Simulation summary

1. ordered Hf$_{0.5}$Ti$_{0.5}$O$_{2}$ (space group #109), +3.6% [001] uniaxial strain, lateral dimensions fixed: PET-OMat-S+D3(BJ) (machine-learned potential) lowest optical phonon at the zone centre (negative if imaginary) -122.1 cm⁻¹
2. LiSeSbS (space group Pm), on the lattice of LiSeAsS: DFT-PBEsol lowest optical phonon at the zone centre (negative if imaginary) 88.28 cm⁻¹
3. SrMgPdGe2 (space group I-4m2), +4.5% shear strain between [100] and [001]: DFT-PBEsol lowest optical phonon at the zone centre (negative if imaginary) 87.42 cm⁻¹
4. ZrTiCo2Cu2In2 (space group P-4m2), +1.6% biaxial strain in the (110) plane: PET-MAD-S 1.6 (machine-learned potential) lowest optical phonon at the zone centre (negative if imaginary) 49.71 cm⁻¹